Computed values

With DFT-PBEsol, we obtain for In$_4$PO$_4$I (space group #12) a DOS near E$_F$ (about ±0.2 eV) of 0.330 states/eV per atom. With PET-OMat-S (machine-learned potential), we obtain for Ni2Cu3Ag3 (space group P-6m2) a volume of 14.7 Å3/atom. With rVV10, we obtain for FeI$_2$ (space group #12) a volume of 31.4 Å3/atom. With DFT-PBE, we obtain for GaB2N2P (space group P3m1) a calculated minimum direct band gap of 1.319 eV. Calculations on W$_6$CoCu (space group #200) with MS2 yield a spin polarisation in the vicinity of the Fermi level of -9.39 % and a largest local magnetic moment (spin contribution) of 1.451 μB. Calculations on Rb$_2$SeCl$_3$I$_3$ (space group #160) with DFT (LDA) yield an effective mass of electrons of 0.39 m0. With GFN1-xTB (tight binding), we obtain for InGa$_3$AlN$_5$ (space group #8) ([100] axis strained uniaxially by +1%) a ΔE vs. the undeformed cell of 0.607 meV per atom and a stress along the uniaxial loading direction (positive for tension) of 1.430 GPa. Calculations on VReSe$_4$ (space group #187) (cell parameters taken from MoReSe$_4$) with rev-vdW-DF2 yield a magnetic moment of 0.19 Bohr magnetons per atom.